DFT results

magnesium zinc oxide MgZn5O6 [Cm], (001)-plane biaxial strain: +0.8% by HSE06@PBE -> calculated bandgap energy 2.78 eV
Ag2H2PCl [Pm], (100)-plane biaxial strain: +0.5% by PBE+D3(BJ) -> calculated bandgap energy 0.84 eV
V2SeS [Imm2] by LDA -> calculated bandgap energy 0.00 eV
yttrium scandium aluminum nitride YScAl2N4 [Pmm2] by HSE06 -> calculated bandgap energy 1.83 eV
KNaO [F-43m], at 15 GPa by r²SCAN -> calculated bandgap energy 3.08 eV
hexagonal Laves phase TiFe2, -4.5% (0001) biaxial strain, out-of-plane dimension fixed by GGA-PBEsol -> calculated bandgap energy 0.00 eV
Sr2AlNbO6 [P4/mmm], +1.5% uniaxial strain along [100] by GGA-PBEsol -> calculated bandgap energy 0.51 eV
marcasite FeS2 [Pnnm], -1% biaxial strain in the (001) plane by GW (G₀W₀@PBE) -> calculated bandgap energy 0.76 eV
sodium hydride NaH [Fm-3m] by TPSS -> calculated bandgap energy 4.22 eV
WPCl [P-6m2], at 1 GPa by GGA-PBE -> calculated bandgap energy 0.00 eV
TaNb5AsP5 [Cm], +2.25% biaxial strain in the (010) plane, other dimensions held by optB88-vdW -> calculated bandgap energy 0.00 eV
Be4TeO7 [F-43m], (111)-plane biaxial strain: -1% by HSE06@PBE -> calculated bandgap energy 3.40 eV
lead hafnium titanium oxide Pb2HfTiO6 [R3m] by HSE06 -> calculated bandgap energy 4.04 eV
TaNb2Co3 intermetallic [P4/mmm], spin-unpolarized by r²SCAN -> calculated bandgap energy 0.00 eV
AlGa intermetallic [P4/mmm] by LDA -> calculated bandgap energy 0.00 eV
21R-SiC [R3m], +0.5% uniaxial strain along [0001] by GGA-PBEsol -> calculated bandgap energy 1.72 eV [experiment: unstrained SiC (21R, R3m): band gap 2.86 eV (4.2 K, indirect, exciton gap (exciton binding energy not added))]
GeSi5N8 [I-4], +0.75% axial strain in the [110] direction by HSE06@PBE -> calculated bandgap energy 5.21 eV
niobium tungsten sulfide NbW2S6, two-dimensional (2D) nanosheet, -1.2% uniaxial strain along the shortest lattice vector by GGA-PBEsol -> calculated bandgap energy 0.00 eV
t-ZrO2 by GW (G₀W₀@PBE) -> calculated bandgap energy 5.49 eV [experiment: band gap 5.8 eV (tetragonal)]
RbKH4N2 [Pm] by PBE0 -> calculated bandgap energy 4.44 eV
B2 NiAl, +1.5% (111) biaxial strain, out-of-plane dimension fixed by rSCAN -> calculated bandgap energy 0.00 eV [experiment: unstrained NiAl (CsCl structure, Pm-3m): band gap 0 eV (metallic, no gap)]
lead zirconium tin oxide Pb2ZrSnO6 [P4mm], at 7.5 GPa by revTPSS -> calculated bandgap energy 2.41 eV
SnSSe, two-dimensional (2D) nanosheet, in-plane strain: -1.6%, biaxial by r²SCAN+rVV10 -> calculated bandgap energy 1.14 eV
hafnium titanium silicide HfTi3Si4 [Pm], +1.5% shear, axes [100] and [010] by GGA-PBE -> calculated bandgap energy 0.00 eV